Simulation summary

- heavily selenium-doped SiGe (F-43m, 1.5×10²¹ dopant atoms/cm³ on 6.25% of the germanium sites), ordered-alloy model without spin-orbit coupling, periodic arrangement of neutral dopant atoms, undoped bulk r2SCAN cell dimensions: TASK on r2SCAN geometries (remark: not checked against measurements; its carriers are neither clearly free nor bound) energy separation of the L valley from the lowest conduction band minimum in the undoped crystal 0.541 eV
- Pt(111)/Pca2_1-Hf₀.₅Zr₀.₅O₂(111)/Pt(111) junction in short circuit, 6 cation planes thick, ordered alloy, fcc Pt strained to fit the film, abrupt single-domain model, polarization counted from cubic fluorite, with Al in place of all the outermost cations and 1/2 O removed for each outermost cation at its top interface: TASK on r2SCAN+rVV10 geometries (remark: not checked against measurements; an electrode reconstructed) interface-averaged electron Schottky barrier in the up-polarized state minus that in the down-polarized state 0.34 eV
- gaseous Mo(CO)2(N2), name: dicarbonyl(dinitrogen)molybdenum: binary-encounter-Bethe (BEB) theory on G0W0 levels//ωB97X-D3(BJ) (remark: not checked against measurements) maximum total electron ionization cross section σ_max 16.6 Å², incident electron energy at maximum ionization cross section 79 eV
- indium gallium oxide (amorphous, 2 In per 1 Ga), O atom (bonded to 3 In and 1 Ga; 3.70 Å from the defect) at an O vacancy holding two H (charge +2; as one H on metal and a hydroxyl; the missing O was bonded to 1 In and 2 Ga; nearest metals Ga at 2.0 Å, Ga at 2.1 Å, In at 2.4 Å, In at 3.0 Å and Ga at 3.7 Å): r2SCAN (remark: not checked against measurements; a learned potential made the glass; without the cell's charged background, about 0.2 eV higher per unit of positive charge; with the core hole its sign may differ) initial-state O 1s core-level shift (CLS) from the mean O binding energy in the defect-free film 0.32 eV, initial-state O 1s core-level binding energy shift relative to the same atom in the defect-free structure 0.25 eV
- hydrogen-passivated Si₀.₅Ge₀.₅(100)-2×1 surface with a single H bonded to every dimer atom, etch step (*Si)2(*SiH)Ge(OH) + H2O(g) + H2O(g) → (*Si)2Ge(OH)2 + *SiH2 + H2O(g) (H2O breaking the Ge-Si dimer bond, with a second H2O as the proton's relay), Ge site, starting coordination 1 O (1.81 Å) + 3 Si (2.40, 2.41, 2.46 Å), rupture of the 2.46 Å bond, lateral cell area 1.22 nm²: r2SCAN+rVV10 (remark: this method missed its lab check on barriers; a lower path may exist; one random arrangement of the alloy; the saddle may be that of another motion) activation energy E_a with respect to the adsorbed reactant state 1.59 eV, barrier height relative to the separated reactants 0.56 eV, ΔE‡_rev (adsorbed products → TS) 1.25 eV
- amorphous indium gallium zinc oxide with an atomic ratio of In:Ga:Zn = 1:3:6, In atom (bonded to 5 O; to 6 O without the defect; 2.21 Å from the defect) at an O vacancy (charge 0; the missing O was bonded to 1 In, 1 Ga and 2 Zn; nearest metals Zn at 1.6 Å, Zn at 1.7 Å, In at 2.2 Å, Ga at 2.4 Å and Zn at 2.8 Å): r2SCAN (remark: such values missed their lab check, which had only other elements; a learned potential made the glass) ¹¹⁵In C_Q -275 MHz, EFG tensor asymmetry 0.61
- 2H-aluminum nitride, titanium–zirconium defect pair (Ti_Al–Zr_Al), charge -1, spin 1/2, about Cs symmetry, nucleus: Al with 4 N at 1.80 to 1.91 Å, 3.19 Å from the atom with the most spin, mean of 2 alike: PBEsol on HSE06 geometries (remark: the ground state is unsure) aluminum-27 nuclear quadrupole coupling eQV_zz/h -4.49 MHz, site spin magnetisation (Voronoi-cell integration) 0.008 electrons
- alpha-gallium nitride, hydrogen–nitrogen defect pair (Hᵢ–Nᵢ), N↑ − N↓ equivalent to 1 μB at q = +1 and 0 μB at q = 0: HISS (remark: such values missed their lab check) reorganisation energy λ for q = +1, starting at the q = 0 equilibrium geometry 0.99 eV, Huang–Rhys factor in charge state +1, starting from the geometry of charge state 0 23, effective mode energy in charge state +1, one-dimensional +1/0 configuration coordinate 40 meV, reorganisation energy λ for q = 0, starting at the q = +1 equilibrium geometry 0.86 eV, Huang–Rhys factor in charge state 0, starting from the geometry of charge state +1 19, effective mode energy in charge state 0, one-dimensional +1/0 configuration coordinate 40 meV
- α-cristobalite SiO₂(101) with 4.9 Q³ silanols/nm², O atom (in C3H8O3V; bonded to V; accepting an H bond from O) of the adsorbed product of the step O-VO(OiPr)2* + H2O → O-VO(OH)(OiPr)* + iPrOH (earlier: VO(OiPr)3 binds at O-H and loses OiPr as iPrOH), surface coverage 0.61 nm⁻²: r2SCAN ΔSCF on r2SCAN+rVV10 geometries (remark: not checked against measurements; the product may have lower forms) core-level O 1s binding-energy shift (relative to O bonded to V in gaseous VO(OiPr)3) 0.51 eV, initial-state part of the O 1s shift (relative to O bonded to V in gaseous VO(OiPr)3) 0.99 eV, final-state (screening) part of the O 1s shift (relative to O bonded to V in gaseous VO(OiPr)3) -0.48 eV
- the first transition state in the aqueous cleavage of the Si-Ge bond of SiH(OH)2-GeH3 (a cluster model of SiGe) by F⁻ with NH4⁺, 3 further explicit waters, etchant at 1 mol/L, its parts already together, associative path; at this point: Si-F forms: ωB97M-V/SMD//B3LYP-D4 WBI of the Si–Ge bond to the leaving group 0.90, intrinsic atomic orbital partial charge on the central silicon atom 1.29 e, leaving-germanium IAO charge 0.12 e, Wiberg bond order (WBO) of the forming silicon–fluorine bond 0.19
- clean anatase-TiO₂(101) slab, C atom (bonded to 3 H and C) of intact adsorbed EtSH, surface coverage 0.86 nm⁻²: PBEsol ΔSCF on r2SCAN+rVV10 geometries (remark: not checked against measurements) C 1s binding energy shift relative to C bonded to 3 H and C in gas-phase ethanethiol -0.56 eV
- conversion of surface-bound HCHO to surface-bound CH₂ and one O adatom on Ir(111) with acac preadsorbed at an areal density of 3.1 nm⁻², 1.61 nm² cell, acac: acetylacetonate: rev-vdW-DF2 (remark: this method missed its lab check on clean surfaces' barriers; the layer rearranges into a higher form than its reference, and a lower one may exist; the layer has a lower arrangement that the search missed; the barrier may be too high, as the path starts above the reactants' lowest state; the search may have missed a lower arrangement of the layer) activation energy from the adsorbed reactant 1.46 eV